Crystal & Case & Method & Remark & Reactive adsorption energy E$_{ads}$ vs. gas-phase adsorbate (more negative = stronger binding) [eV] \\
\hline
adsorption structure of WF$_{6}$ on bare, non-hydroxylated m-HfO$_{2}$($\bar{1}$11) & coverage 0.76 per nm², reacted: split into WF5 (on Hf and O) and F (on Hf), 1 W-F bond opened & r²SCAN+rVV10 & not checked against measurements; other products may be lower & -3.06 \\
Si(100)-(2×1) with one F on each dimer atom and adsorbed CO & coverage 0.85 per nm², reacted: its C on 2 Si, inserted into a surface bond, and in the surface 1 Si-Si bond opened & ωB97M-V//r²SCAN+rVV10 & not checked against measurements; other products may be lower & -0.03 \\
HCOOH adsorbed on dried amorphous SiO2, with strained, exposed Si and 1.4 free OH per nm² & coverage 0.69 per nm², reacted: split into CHO2 (on Si) and H (on O), 1 O-H bond opened & rev-vdW-DF2//r²SCAN+rVV10 & the same calculation in r2SCAN+rVV10 missed its lab check; one small patch, and a learned potential made the glass; the surface is metastable, as it has a lower form; other products may be lower & -2.50 \\